Simulation summary

1. BiSbSTe2 (space group R3m, No. 160): PBE+D3(BJ) effective mass of electrons 0.24 mₑ
2. Na3Ta2NbO9 (space group P-3m1, No. 164): GGA-PBE effective mass of electrons 0.42 mₑ
3. Bi2SSeTe (space group R3m, No. 160): PBE+D3(BJ) (remark: doubtful: the gap is so narrow that the bands may be inverted) effective mass of electrons 0.14 mₑ
4. Ti2N2S (space group Cmc21, No. 36): GGA-PBE effective mass of electrons 0.96 mₑ
5. Zn4S2SeTe (space group Pm, No. 6): mBJ effective mass of electrons 0.26 mₑ
6. ScGaAl6N8 (space group P1): DFT-LDA effective mass of electrons 0.32 mₑ
7. W2MoS4Se2 (space group Cm, No. 8), isolated sheet, number of layers: 1: DFT-LDA effective mass of electrons 0.49 mₑ
8. Al2PAs (space group Pmn21, No. 31): GGA-PBE (remark: doubtful) effective mass of electrons 0.33 mₑ
9. YAl3P3N (space group Cm, No. 8): vdW-DF-C09 effective mass of electrons 0.47 mₑ
10. LaYTa2O8 (space group P2, No. 3): DFT-LDA effective mass of electrons 1.62 mₑ
11. SnGeSi2O8 (space group P1): DFT-LDA effective mass of electrons 0.65 mₑ
12. SnGeS4 (space group P2/m), sheet, 2 layers: DFT-LDA effective mass of electrons 0.38 mₑ
13. Si2Se3S (space group C2, No. 5): GLLB-SC effective mass of electrons 0.58 mₑ
14. In3Ga3AlBN8 (space group Cm, No. 8): DFT-LDA effective mass of electrons 0.12 mₑ
15. TiSn2SiO8 (space group C2/m, No. 12): GGA-PBE (remark: doubtful) effective mass of electrons 1.78 mₑ
16. SnGe3O4, isolated sheet: GGA-PBEsol effective mass of electrons 0.71 mₑ
17. Al3InSb2As2 (space group Cmm2): GGA-PBE effective mass of electrons 0.06 mₑ
18. PbSnS2 (space group P21/m, No. 11), isolated sheet, 3 layers thick: GLLB-SC (remark: doubtful: the cells may differ in a second way, such as a distortion that only some of them made, so their differences needn't come from the stated change) effective mass of electrons 0.26 mₑ
19. WMoS2Se2 (space group Cm, No. 8): optB88-vdW (remark: doubtful) effective mass of electrons 0.78 mₑ
20. CaPbZr2O6 (space group Pmm2, No. 25): r2SCAN meta-GGA (remark: doubtful) effective mass of electrons 0.86 mₑ
21. silver niobium oxide (AgNbO3) (space group R-3, No. 148): GLLB-SC effective mass of electrons 1.15 mₑ
22. beta-TeO2 (space group Pbca), sheet, 2 layers: r2SCAN meta-GGA effective mass of electrons 0.71 mₑ
23. Ge4SnSiN8 (space group Pm, No. 6): GGA-PBE effective mass of electrons 0.24 mₑ
24. GeCO4 (space group Cc, No. 9): rev-vdW-DF2 effective mass of electrons 0.81 mₑ